Relaxed structures from a DFT study of Al(Me-amd)(C2H5) adsorbed on Al/Ru-terminated RuAl(110)

They can include metastable forms and reference structures, such as a clean host or a free molecule. Learned potentials proposed many of the starting structures, and made any amorphous part.

A slab (Al33C6H14N2Ru32), relaxed in rev-vdW-DF2 with the first 32 atoms held:
87
Lattice="10.3674 0 0 -3.4558 9.7744 0 0 0 25" pbc="T T F"
Ru 0.864 1.222 6
Al 3.456 1.222 6
Ru 6.048 1.222 6
Al 8.639 1.222 6
Al 0 3.665 6
Ru 2.592 3.665 6
Al 5.184 3.665 6
Ru 7.776 3.665 6
Ru -0.864 6.109 6
Al 1.728 6.109 6
Ru 4.32 6.109 6
Al 6.912 6.109 6
Al -1.728 8.553 6
Ru 0.864 8.553 6
Al 3.456 8.553 6
Ru 6.048 8.553 6
Al 0 0 8.116
Ru 2.592 0 8.116
Al 5.184 0 8.116
Ru 7.776 0 8.116
Ru -0.864 2.444 8.116
Al 1.728 2.444 8.116
Ru 4.32 2.444 8.116
Al 6.912 2.444 8.116
Al -1.728 4.887 8.116
Ru 0.864 4.887 8.116
Al 3.456 4.887 8.116
Ru 6.048 4.887 8.116
Ru -2.592 7.331 8.116
Al 0 7.331 8.116
Ru 2.592 7.331 8.116
Al 5.184 7.331 8.116
Ru 0.853 1.238 10.21
Al 3.447 1.209 10.213
Ru 6.049 1.224 10.207
Al 8.624 1.197 10.239
Al 0.017 3.687 10.219
Ru 2.609 3.656 10.211
Al 5.199 3.676 10.219
Ru 7.796 3.658 10.208
Ru -0.879 6.119 10.203
Al 1.708 6.082 10.173
Ru 4.305 6.113 10.208
Al 6.901 6.095 10.201
Ru 0.868 8.542 10.21
Ru 6.051 8.549 10.213
Al -1.722 8.574 10.226
Al 3.474 8.581 10.26
Ru 2.601 0.031 12.344
Ru 4.323 2.43 12.289
Ru -0.849 2.455 12.286
Al 1.723 2.474 12.344
Al 6.902 2.463 12.306
Al -1.686 4.885 12.336
Ru 0.908 4.943 12.323
Al 3.499 4.864 12.348
Ru 6.081 4.913 12.318
Ru 2.534 7.276 12.308
Al 5.126 7.345 12.297
Ru 7.738 7.309 12.285
Al -0.056 7.351 12.335
Al -3.431 9.768 12.31
Al 1.751 9.759 12.27
Ru 7.803 0.045 12.501
Al 3.085 8.365 14.503
H -0.027 9.366 14.649
N 7.967 0.008 14.792
H 8.869 1.944 14.977
H 6.204 6.147 15.077
H 7.102 1.884 15.15
H -2.961 8.438 15.333
C 8.031 1.346 15.388
N 4.721 7.642 15.365
C 5.317 8.816 15.361
H 4.344 0.846 15.511
C 0.513 9.588 15.605
H 4.647 5.595 15.743
H 0.08 0.34 15.768
C 5.378 6.413 15.766
C 1.635 8.584 15.868
C 6.689 9.068 15.892
H 1.21 7.58 16.047
H -0.259 9.584 16.393
H 8.128 1.291 16.487
H 5.79 6.493 16.786
H 2.17 8.863 16.797
H 6.763 8.787 16.954

A slab (Al33C6H14N2Ru32), relaxed in rev-vdW-DF2 with the first 32 atoms held:
87
Lattice="10.3674 0 0 -3.4558 9.7744 0 0 0 25" pbc="T T F"
Ru 0.864 1.222 6
Al 3.456 1.222 6
Ru 6.048 1.222 6
Al 8.639 1.222 6
Al 0 3.665 6
Ru 2.592 3.665 6
Al 5.184 3.665 6
Ru 7.776 3.665 6
Ru -0.864 6.109 6
Al 1.728 6.109 6
Ru 4.32 6.109 6
Al 6.912 6.109 6
Al -1.728 8.553 6
Ru 0.864 8.553 6
Al 3.456 8.553 6
Ru 6.048 8.553 6
Al 0 0 8.116
Ru 2.592 0 8.116
Al 5.184 0 8.116
Ru 7.776 0 8.116
Ru -0.864 2.444 8.116
Al 1.728 2.444 8.116
Ru 4.32 2.444 8.116
Al 6.912 2.444 8.116
Al -1.728 4.887 8.116
Ru 0.864 4.887 8.116
Al 3.456 4.887 8.116
Ru 6.048 4.887 8.116
Ru -2.592 7.331 8.116
Al 0 7.331 8.116
Ru 2.592 7.331 8.116
Al 5.184 7.331 8.116
Ru 0.878 1.205 10.207
Al 3.474 1.246 10.238
Ru 6.052 1.22 10.214
Al 8.649 1.236 10.2
Al -0.006 3.648 10.219
Ru 2.59 3.664 10.207
Ru 7.767 3.677 10.209
Ru -0.85 6.096 10.211
Al 1.737 6.122 10.213
Ru 4.331 6.109 10.21
Al 6.93 6.137 10.173
Al -1.743 8.529 10.218
Al 3.438 8.54 10.225
Ru 0.844 8.558 10.211
Ru 6.033 8.563 10.203
Al 5.162 3.639 10.26
Ru 7.783 0.041 12.284
Al 1.704 2.446 12.303
Ru 9.49 2.404 12.317
Al 6.877 2.492 12.301
Ru 0.879 4.89 12.289
Al 3.48 4.873 12.274
Ru 6.082 4.956 12.309
Al -0.03 7.325 12.345
Ru 2.567 7.313 12.342
Ru 7.738 7.272 12.323
Al 5.147 7.376 12.334
Al -3.441 9.736 12.335
Ru -0.871 9.756 12.284
Al 1.742 9.755 12.313
Al -1.692 4.853 12.351
Ru 4.282 2.402 12.503
Al 5.27 4.072 14.508
H 3.296 6.67 14.683
N 4.341 2.295 14.793
H 2.764 0.86 15.02
H 8.299 1.702 15.13
H 2.291 2.568 15.13
C 5.5 1.808 15.367
C 3.081 1.853 15.397
N 6.449 2.72 15.367
H 3.042 9.706 15.406
H 2.449 5.392 15.578
C 3.295 6.095 15.643
H 8.394 3.382 15.712
C 7.812 2.453 15.782
H 1.298 9.596 15.755
C 5.653 0.428 15.917
C 4.628 5.383 15.879
H 5.433 6.125 16.024
H 3.057 6.83 16.433
H 3.156 1.816 16.499
H 7.851 2.088 16.823
H 4.573 4.797 16.818
H 5.889 0.456 16.993

A slab (Al33C6H14N2Ru32), relaxed in rev-vdW-DF2 with the first 32 atoms held:
87
Lattice="10.3674 0 0 -3.4558 9.7744 0 0 0 25" pbc="T T F"
Ru 0.864 1.222 6
Al 3.456 1.222 6
Ru 6.048 1.222 6
Al 8.639 1.222 6
Al 0 3.665 6
Ru 2.592 3.665 6
Al 5.184 3.665 6
Ru 7.776 3.665 6
Ru -0.864 6.109 6
Al 1.728 6.109 6
Ru 4.32 6.109 6
Al 6.912 6.109 6
Al -1.728 8.553 6
Ru 0.864 8.553 6
Al 3.456 8.553 6
Ru 6.048 8.553 6
Al 0 0 8.116
Ru 2.592 0 8.116
Al 5.184 0 8.116
Ru 7.776 0 8.116
Ru -0.864 2.444 8.116
Al 1.728 2.444 8.116
Ru 4.32 2.444 8.116
Al 6.912 2.444 8.116
Al -1.728 4.887 8.116
Ru 0.864 4.887 8.116
Al 3.456 4.887 8.116
Ru 6.048 4.887 8.116
Ru -2.592 7.331 8.116
Al 0 7.331 8.116
Ru 2.592 7.331 8.116
Al 5.184 7.331 8.116
Ru 0.851 1.233 10.202
Al 3.443 1.199 10.22
Ru 6.03 1.224 10.21
Al 8.622 1.209 10.226
Ru 2.606 3.649 10.21
Al 0.01 3.68 10.202
Al 5.201 3.687 10.239
Ru 7.78 3.665 10.21
Ru -0.872 6.12 10.206
Al 1.723 6.093 10.218
Ru 4.318 6.105 10.206
Ru 0.878 8.54 10.211
Al -1.71 8.579 10.177
Al 3.465 8.565 10.219
Ru 6.059 8.553 10.209
Al 6.891 6.085 10.261
Al 10.337 0.047 12.328
Al 1.744 2.408 12.339
Ru 4.316 2.422 12.29
Al 6.926 2.424 12.302
Ru -0.855 2.488 12.284
Ru 0.85 4.853 12.318
Al 3.437 4.888 12.307
Al 8.607 4.939 12.292
Al 0.026 7.302 12.343
Ru 2.597 7.327 12.294
Al 5.19 7.319 12.266
Ru -2.573 7.408 12.316
Ru -0.899 9.718 12.325
Al 1.703 9.765 12.347
Ru 4.296 9.764 12.35
Ru 6.02 4.846 12.489
Al 6.84 6.545 14.491
H 4.811 9.142 14.537
N 6.149 4.636 14.768
H 4.728 3.03 14.858
H -0.223 4.645 15.086
H 8.503 2.552 15.156
H 4.091 4.662 15.167
C 4.956 4.006 15.34
C 7.359 4.32 15.35
N 8.163 5.363 15.378
H 6.258 9.763 15.375
C 5.395 9.089 15.499
H -0.377 6.294 15.745
H 6.877 2.269 15.822
C 7.728 2.96 15.838
C -0.811 5.286 15.774
C 5.822 7.661 15.816
H 4.928 7.05 16.049
H 4.731 9.521 16.267
H 5.062 3.854 16.429
H 6.44 7.658 16.734
H 8.165 2.993 16.848
H -0.707 4.883 16.795

A slab (Al33C6H14N2Ru32), relaxed in rev-vdW-DF2 with the first 32 atoms held:
87
Lattice="10.3674 0 0 -3.4558 9.7744 0 0 0 25" pbc="T T F"
Ru 0.864 1.222 6
Al 3.456 1.222 6
Ru 6.048 1.222 6
Al 8.639 1.222 6
Al 0 3.665 6
Ru 2.592 3.665 6
Al 5.184 3.665 6
Ru 7.776 3.665 6
Ru -0.864 6.109 6
Al 1.728 6.109 6
Ru 4.32 6.109 6
Al 6.912 6.109 6
Al -1.728 8.553 6
Ru 0.864 8.553 6
Al 3.456 8.553 6
Ru 6.048 8.553 6
Al 0 0 8.116
Ru 2.592 0 8.116
Al 5.184 0 8.116
Ru 7.776 0 8.116
Ru -0.864 2.444 8.116
Al 1.728 2.444 8.116
Ru 4.32 2.444 8.116
Al 6.912 2.444 8.116
Al -1.728 4.887 8.116
Ru 0.864 4.887 8.116
Al 3.456 4.887 8.116
Ru 6.048 4.887 8.116
Ru -2.592 7.331 8.116
Al 0 7.331 8.116
Ru 2.592 7.331 8.116
Al 5.184 7.331 8.116
Al 5.165 3.639 10.138
Ru 0.886 1.239 10.182
Al 3.475 1.244 10.207
Ru 6.06 1.218 10.21
Al 8.636 1.208 10.229
Al -0.001 3.676 10.204
Ru 2.585 3.676 10.207
Ru 7.775 3.664 10.217
Ru -0.887 6.122 10.235
Al 1.71 6.109 10.209
Ru 4.313 6.11 10.22
Al -1.734 8.551 10.219
Ru 0.86 8.563 10.212
Al 3.457 8.568 10.223
Al 6.923 6.132 10.274
Ru 6.043 8.531 10.252
Al 0.052 0.045 12.227
Ru 2.649 0.031 12.273
Al 5.209 0.056 12.333
Al 6.998 2.346 12.337
Ru -0.805 2.462 12.29
Al 1.787 2.453 12.329
Ru 4.38 2.515 12.306
Ru 5.986 4.756 12.284
Ru 0.84 4.871 12.315
Al 8.605 4.874 12.312
Al -0.017 7.332 12.339
Ru 2.522 7.359 12.276
Al 3.397 4.927 12.355
Al 5.165 7.184 12.371
Ru 4.356 9.687 12.374
Ru -2.556 7.412 12.551
N 5.291 8.333 13.939
C 6.716 8.509 14.246
Al 6.677 5.555 14.419
H 9.879 0.833 14.72
N 7.384 7.336 14.669
H 3.456 7.817 14.829
H 1.16 0.273 15.07
C 4.43 8.239 15.133
C -3.352 9.753 15.086
H -1.136 8.239 15.268
H 7.333 2.618 15.574
H 5.581 2.837 15.598
H -1.305 6.512 15.631
C -1.846 7.468 15.599
H 4.244 9.225 15.594
H 4.877 7.571 15.896
C 6.511 3.108 16.123
H 6.719 9.559 16.134
C 6.706 4.627 16.181
H -2.209 7.705 16.614
H 7.647 4.876 16.703
H 5.901 5.094 16.78
H 6.471 2.657 17.129

A slab (Al33C6H14N2Ru32), relaxed in rev-vdW-DF2 with the first 32 atoms held:
87
Lattice="10.3674 0 0 -3.4558 9.7744 0 0 0 25" pbc="T T F"
Ru 0.864 1.222 6
Al 3.456 1.222 6
Ru 6.048 1.222 6
Al 8.639 1.222 6
Al 0 3.665 6
Ru 2.592 3.665 6
Al 5.184 3.665 6
Ru 7.776 3.665 6
Ru -0.864 6.109 6
Al 1.728 6.109 6
Ru 4.32 6.109 6
Al 6.912 6.109 6
Al -1.728 8.553 6
Ru 0.864 8.553 6
Al 3.456 8.553 6
Ru 6.048 8.553 6
Al 0 0 8.116
Ru 2.592 0 8.116
Al 5.184 0 8.116
Ru 7.776 0 8.116
Ru -0.864 2.444 8.116
Al 1.728 2.444 8.116
Ru 4.32 2.444 8.116
Al 6.912 2.444 8.116
Al -1.728 4.887 8.116
Ru 0.864 4.887 8.116
Al 3.456 4.887 8.116
Ru 6.048 4.887 8.116
Ru -2.592 7.331 8.116
Al 0 7.331 8.116
Ru 2.592 7.331 8.116
Al 5.184 7.331 8.116
Al -0.046 3.607 10.145
Ru 0.89 1.208 10.212
Al 3.47 1.247 10.212
Ru 6.079 1.204 10.201
Al 8.663 1.259 10.219
Al 5.163 3.631 10.189
Ru 7.746 3.688 10.211
Ru -0.849 6.096 10.204
Al 6.927 6.149 10.204
Al 1.774 6.182 10.243
Al -1.744 8.536 10.21
Al 3.434 8.518 10.223
Ru 0.846 8.57 10.22
Ru 6.03 8.583 10.203
Ru 2.571 3.702 10.266
Ru 4.331 6.074 10.275
Ru 0.817 4.826 12.195
Ru 6.088 4.831 12.242
Al 0.002 0.03 12.35
Al 5.195 0.019 12.315
Ru 7.803 0.002 12.268
Ru 4.373 2.433 12.301
Al 6.969 2.407 12.346
Ru -0.817 2.495 12.34
Al -0.006 7.294 12.302
Al 5.2 7.327 12.285
Ru -2.597 7.356 12.323
Ru -0.862 9.755 12.289
Al 1.777 2.411 12.368
Al 8.626 4.918 12.358
Al 3.46 4.872 12.496
Ru 2.603 7.402 12.564
N 3.476 5.3 14.435
Al 1.447 5.413 14.488
C 3.512 6.777 14.497
N 2.187 7.224 14.659
H 5.606 7.06 14.997
H -0.52 3.07 15.215
H 4.606 8.513 15.186
H 4.027 3.467 15.268
C 4.613 7.422 15.306
H 0.797 8.645 15.304
H 2.471 9.251 15.273
H 5.299 4.699 15.396
C 4.21 4.538 15.458
C 1.845 8.372 15.494
H 1.001 2.609 15.988
C 0.13 3.277 16.086
C 0.547 4.753 16.131
H -0.341 5.394 16.288
H 4.484 7.182 16.378
H 3.868 4.776 16.481
H 1.956 8.105 16.561
H -0.423 2.967 16.989
H 1.212 4.941 16.995
